Si2Ti [Cmcm, no. 63], H_i diffusion, tunneling neglected, along the fastest direction [100] by r²SCAN+rVV10 + harmonic transition-state theory on rescaled r²SCAN geometries and vibrations (remark: not checked against measurements; most of the impurity would be trapped at vacancies, so a measured diffusivity would be lower) => log10 of the diffusivity in m²/s (100 °C) -9.7, log10 of the diffusivity in m²/s (400 °C) -8.1, log10 of the diffusivity in m²/s (800 °C) -7.4, activation energy of diffusion (Arrhenius slope at 400 °C) 0.26 eV, log10 of the diffusion prefactor D0 in m²/s (400 °C) -6.2
Al2Cu [I4/mcm, no. 140], H_i diffusion, tunneling neglected, along the fastest direction [001] by r²SCAN+rVV10 + harmonic transition-state theory on rescaled r²SCAN geometries and vibrations (remark: not checked against measurements; in at least one functional the barrier is too small to resolve; rough, as the barrier is comparable to kT) => log10 of the diffusivity in m²/s (100 °C) -7.3, log10 of the diffusivity in m²/s (400 °C) -7.4, log10 of the diffusivity in m²/s (800 °C) -7.3, activation energy of diffusion (Arrhenius slope at 400 °C) 0.00 eV, log10 of the diffusion prefactor D0 in m²/s (400 °C) -7.3